DFT results

When La2Ir (R-3m) is calculated with DFT-r2SCAN, the theoretical density is 7.89 g/cm^3, the E_compound − E_competing phases is -19 meV atom⁻¹, the cohesive energy E_c is 5.68 eV/atom and the total DOS at the Fermi energy is 0.93 per eV per atom.

We ran r2SCAN+rVV10 on CuInSiS4 (Cmcm) and found that its shear elastic modulus is 36 GPa and its modulus of elasticity in tension is 94 GPa.

We ran DFT-r2SCAN on CsSc8Te10 (P-3) (remark: the magnetic order is undecided) and found that its magnetic moment per atom is 0.03 μ_B/atom.

When HgCdPd4Te12 (P-1) is calculated with r2SCAN+rVV10, the shear elastic modulus is 22 GPa and the modulus of elasticity in tension is 59 GPa.

We ran the study of adsorption in HSE06 (starting from r2SCAN+rVV10's structures) on the (11-20) surface plane of MgAlSbTe (P3m1) (slab: large) and found that its HSE06 adsorption energy of H is 0.50 eV.

When La3O3(O2)2 (Cm) is calculated with DFT-r2SCAN (remark: the magnetic order is undecided), the magnetic moment per atom is 0.10 μ_B/atom.

When the (001) surface plane of Cu5Au3Te (P4/nmm) is calculated with the study of adsorption in HSE06 (starting from r2SCAN's structures), the HSE06 adsorption energy of H is 0.82 eV, the adsorption energy E_ads of CO calculated with the HSE06 hybrid functional is -0.58 eV and the HSE06 adsorption energy difference E_ads(H) − E_ads(CO) is 1.40 eV.

When SrBe2N2 (I4/mcm) is calculated with DFT-r2SCAN, the theoretical density is 3.75 g/cm^3, the E_compound − E_competing phases is -122 meV atom⁻¹ and the cohesive energy E_c is 5.02 eV/atom.

When the (101) surface plane of Lu6Y6Ni2CuGa3Ge6 (Pm) is calculated with RPBE (remark: on the second side of (101), next to Ga and Lu), the final-state energy E_FS for N2 dissociation (adjacent fragments, RPBE) is -3.55 eV.

When BiCuS2 (C2/m) is calculated with r2SCAN+D4, the K_0 is 47 GPa.

We ran DFT-r2SCAN on Ba2La2Cu13 (R-3m) (remark: the magnetic order is undecided) and found that its magnetic moment per atom is 0.04 μ_B/atom.

When the (110) surface plane of ThMnNi4 (Cmmm) is calculated with DFT-r2SCAN (remark: on the Ni side of (110), next to Mn, Ni and Th), the energy barrier for dissociating gaseous N2 on the surface (r²SCAN) is 0.81 eV and the transition-state (TS) energy for N2 splitting at the r2SCAN level is 0.81 eV.